First-principles data

monoclinic MnI$_{2}$·2H$_{2}$O (space group C2/m, #12) / r2SCAN+rVV10 / theoretical density 3.69 g/cc / formation energy with respect to competing phases -7 meV atom⁻¹ / energy of cohesion 3.37 eV per atom
orthorhombic Gd$_{4}$O$_{4}$Se$_{3}$ (space group Amm2, #38) / r²SCAN / theoretical density 7.52 g/cc / formation energy with respect to competing phases -8 meV atom⁻¹ / energy of cohesion 6.23 eV per atom; vs experiment: Gd4O4Se3 (phase not stated): density = 7.35 g/cm³ (directly measured density)
orthorhombic SmGeSb (space group Cmcm, #63) / r²SCAN / theoretical density 7.59 g/cc / formation energy with respect to competing phases 102 meV atom⁻¹ / total DOS at the Fermi energy 0.29 per eV per atom
triclinic AgNiSe$_{2}$O$_{8}$ (space group P$\bar{1}$, #2) / r²SCAN / theoretical density 4.80 g/cc / formation energy with respect to competing phases 6 meV atom⁻¹ / energy of cohesion 3.62 eV per atom
orthorhombic Be$_{3}$Cr$_{2}$Si (space group Cmcm, #63), treated as non-magnetic / r²SCAN / theoretical density 4.69 g/cc / energy of cohesion 4.01 eV per atom / total DOS at the Fermi energy 0.564 per eV per atom
orthorhombic CrPdKF$_{6}$ (space group Imma, #74) / r2SCAN+U / theoretical density 3.73 g/cc / formation energy with respect to competing phases 30 meV atom⁻¹
TiCu3 (space group Pmmn) / r²SCAN / theoretical density 7.86 g/cc / formation energy with respect to competing phases 7 meV atom⁻¹ / energy of cohesion 4.19 eV per atom / total DOS at the Fermi energy 0.64 per eV per atom
LuZrNi2P2 (space group P63/mmc) / r²SCAN / theoretical density 8.07 g/cc / formation energy with respect to competing phases -2 meV atom⁻¹ / energy of cohesion 5.62 eV per atom / total DOS at the Fermi energy 0.25 per eV per atom
orthorhombic MgCs$_{2}$BrCl$_{3}$ (space group Pnma, #62) / r²SCAN / theoretical density 3.14 g/cc / formation energy with respect to competing phases 25 meV atom⁻¹ / energy of cohesion 3.37 eV per atom
triclinic MnV$_{3}$O$_{2}$(OH)$_{9}$·H$_{2}$O (space group P1, #1) / r2SCAN+U+rVV10 / theoretical density 3.22 g/cc / formation energy with respect to competing phases 27 meV atom⁻¹
Li2EuSiO4 (space group P3121) / r²SCAN / theoretical density 4.77 g/cc / formation energy with respect to competing phases -16 meV atom⁻¹ / energy of cohesion 5.53 eV per atom
NbRhSn (space group F-43m) / r²SCAN / theoretical density 8.91 g/cc / formation energy with respect to competing phases -171 meV atom⁻¹ / energy of cohesion 5.62 eV per atom; vs experiment: density = 9.06 g/cm³ (AgAsMg type, powder, X-ray density)
Mn3Cr2Se6 (space group C2/m) / r²SCAN / theoretical density 5.52 g/cc / energy of cohesion 3.74 eV per atom
rhombohedral HgTlF$_{3}$ (space group R3c, #161) / r²SCAN / theoretical density 8.66 g/cc / formation energy with respect to competing phases 23 meV atom⁻¹ / energy of cohesion 2.77 eV per atom
MgZn3Te4 (space group P-43m) / r2SCAN+rVV10 / theoretical density 5.16 g/cc / formation energy with respect to competing phases 17 meV atom⁻¹ / energy of cohesion 2.75 eV per atom
orthorhombic Ir$_{2}$SrB$_{2}$ (space group Fddd, #70) / PBE / theoretical density 10.58 g/cc / formation energy with respect to competing phases -90 meV atom⁻¹ / energy of cohesion 6.38 eV per atom / total DOS at the Fermi energy 0.19 per eV per atom